## InSn (P4/mmm)
AM05 results
remark: without LO-TO splitting
highest Γ-point phonon frequency: 94 cm-1

## MnNiPdSe6 (P312)
r2SCAN+rVV10 results
remark: not the ground state; without LO-TO splitting
highest Γ-point phonon frequency: 277 cm-1

## Pb5SSe2Te2 (R3m)
PET-OMAD-S (machine-learned potential) results
remark: without LO-TO splitting
highest Γ-point phonon frequency: 192 cm-1

## ordered Zr0.5Hf0.5Ru (P4/mmm)
PET-OMat-S (machine-learned potential) results
remark: without LO-TO splitting
highest Γ-point phonon frequency: 242 cm-1

## IrN2 (P21/c), +1.2% equibiaxial strain in (010)
DFT-r2SCAN results
remark: without LO-TO splitting
highest Γ-point phonon frequency: 845 cm-1

## AgAlS2 (P3m1), -0.5% equibiaxial strain in (10-10)
DFT-PBEsol results
remark: without LO-TO splitting
highest Γ-point phonon frequency: 447 cm-1

## HfZr2S4Se2 (P-3m1)
rVV10 results
remark: without LO-TO splitting
highest Γ-point phonon frequency: 317 cm-1

## TiTa2C3 (Immm), fixed HfTa2C3 cell
SevenNet-0 (machine-learned potential) results
remark: without LO-TO splitting
highest Γ-point phonon frequency: 530 cm-1

## MoPt2Au2 (P-3m1)
DFT-HSE06 results
remark: without LO-TO splitting
highest Γ-point phonon frequency: 247 cm-1

## rutile-type ZrO2 (P42/mnm)
PET-OMat-S (machine-learned potential) results
remark: without LO-TO splitting
highest Γ-point phonon frequency: 745 cm-1
experiment: ZrO2 (monoclinic, P21/c): highest zone-centre phonon 757 cm⁻¹ (highest Raman-active mode, Raman spectroscopy)

## Li2ZnBr4 (P-42m)
DFT-PBEsol results
remark: without LO-TO splitting
highest Γ-point phonon frequency: 332 cm-1

## Li2CdZnAs2 (R3m)
PET-MAD-S 1.6 (machine-learned potential) results
remark: without LO-TO splitting
highest Γ-point phonon frequency: 345 cm-1

## α-ZnP2, strained +4.5% in shear between [001] and [100]
DFT-r2SCAN results
remark: without LO-TO splitting
highest Γ-point phonon frequency: 483 cm-1

## V3Ni2 (I4/mmm)
MEAM (force field) results
remark: without LO-TO splitting
highest Γ-point phonon frequency: 392 cm-1

## Ti3RhAl3Sn2 (P-62m)
DFT-PBEsol results
remark: without LO-TO splitting
highest Γ-point phonon frequency: 367 cm-1

## Li2HgGeS2Te2 (Fmm2)
MACE-MPA-0 (machine-learned potential) results
remark: without LO-TO splitting
highest Γ-point phonon frequency: 359 cm-1

## NiAl4Ge (P4/mmm)
DFT-PBEsol results
remark: without LO-TO splitting
highest Γ-point phonon frequency: 356 cm-1

## NbPtCu2 (P4/mmm)
SevenNet-l3i5 (machine-learned potential) results
remark: doubtful: it relaxed to a cell whose proportions differ from the given one's by over 8%; without LO-TO splitting
highest Γ-point phonon frequency: 129 cm-1

## Sr2Au3Pb (R-3m), fixed Sr2Au3Ge cell
DFT-PBEsol results
remark: without LO-TO splitting
highest Γ-point phonon frequency: 189 cm-1

## RbKLiRhH6 (P3m1)
PET-OMAD-S (machine-learned potential) results
remark: without LO-TO splitting
highest Γ-point phonon frequency: 1851 cm-1

## Ba2Sr3Pd (Immm)
PET-OMAD-S (machine-learned potential) results
remark: without LO-TO splitting
highest Γ-point phonon frequency: 137 cm-1

## InGa6P5As2 (R3m), -0.75% uniaxial strain along [11-20]
DFT-HSE06 results
remark: without LO-TO splitting
highest Γ-point phonon frequency: 387 cm-1

## CsRbLi4BiSb (Pmm2)
PET-OMat-S (machine-learned potential) results
remark: without LO-TO splitting
highest Γ-point phonon frequency: 370 cm-1

## Ta7Mo (Cmmm), -2.4% biaxial strain in the (010) plane
DFT-r2SCAN results
remark: without LO-TO splitting
highest Γ-point phonon frequency: 212 cm-1